Computed values

CdI2-type hafnium ditelluride, ultrathin sheet, 1 layer
functional: r²SCAN+D3(BJ)
average nearest-neighbour interatomic distance: 2.883 Å
thickness excluding van der Waals radii: 3.482 Å
unit-cell parameter a: 3.980 Å

(11-20)-oriented Cd2S2Te3Zn3 surface (space group R3m), 8.4 Å film
functional: hybrid DFT (HSE06)
calculated E_gap: 2.39 eV

AgCaNRhSr (space group Pmmm)
functional: DFT (r2SCAN)
bulk modulus B_0: 74 GPa

titanium dioxide-II (space group Pbcn), Ir-on-Ti substitution, 1 in 8
functional: DFT (LDA)
remark: doubtful: it includes the strain energy of another functional's geometry
energy of substitution: 7.84 eV

ordered Sc0.5In0.5N (space group Pmmm), neutral In-site vacancy (site 1 of 2), 24-atom cell, from the pure elements
functional: hybrid DFT (HSE06)
remark: doubtful: it includes the strain energy of another functional's geometry
defect formation enthalpy ΔH_f: 5.73 eV

LuH2O2Cl (space group P21/m), (010) surface, 6.9 Å film
functional: HSE12
calculated smallest valence-to-conduction band gap at the same k-point: 6.390 eV

CsCl-type RuV, Mo-on-Ru substitution, 1 in 16
functional: DFT (r2SCAN)
N(E) within ~0.4 eV of E_F: 1.307 states/eV per atom

Sb2Se4Sr (space group Fdd2), P-on-Se substitution (4-fold site), 1 in 16
functional: DFT (r2SCAN)
mean distance between the dopant and its 2 nearest neighbours: 2.560 Å
ΔV_atom/V_atom: 0.913 %

AgPd6Sb (space group P4/mmm), neutral Ag-site vacancy, 32-atom cell
functional: DFT (PBEsol)
N(E) within ~0.4 eV of E_F: 0.836 states/eV per atom

AlB2-type CrB2 (space group P6/mmm), Lu substituting for Cr, 1 in 8
functional: DFT (r2SCAN)
N(E) within ~0.4 eV of E_F: 0.353 states/eV per atom
electron spin polarization in an energy window around E_F: 57.34 %
total spin magnetic moment of the cell: 13.57 Bohr magnetons
largest atomic spin magnetic moment: 2.128 Bohr magnetons

Zr3W3N4 (space group C2)
functional: DFT (PBEsol)
N(E) within ~0.2 eV of E_F: 0.461 states/eV per atom
G_Hill: 129.1 GPa
E_VRH: 335.7 GPa
Poisson's ratio (Hill): 0.301
polycrystalline longitudinal elastic wave velocity v_l: 6.214 km s⁻¹
polycrystalline transverse sound velocity: 3.318 km s⁻¹

HfPd8Pt4Zr3 (space group I4/mmm)
functional: PET-OMAD-S (machine-learned potential)
polycrystalline transverse sound velocity: 2.603 km s⁻¹
elastic-constant Debye temperature T_D: 345.5 K

(11-20)-oriented GaO2V surface (space group R-3m), 4.1 Å film
functional: DFT (r2SCAN)
average nearest-neighbour interatomic distance: 1.935 Å
film thickness (nucleus to nucleus): 2.871 Å
minimum distance between any two atoms: 1.843 Å

CSi2Ti6 (space group P-62m)
functional: WC
remark: doubtful: it includes the strain energy of another functional's geometry
heat of formation: -0.70 eV/atom

(110)-oriented Bi2HgSn surface (space group Fm-3m), 5.4 Å film
functional: DFT (PBEsol)
remark: doubtful
N(E) within ~0.2 eV of E_F: 0.330 states/eV per atom

MgNiP (space group P4/nmm), (100) surface, 5.6 Å film
functional: DFT (LDA)
workfunction: 4.42 eV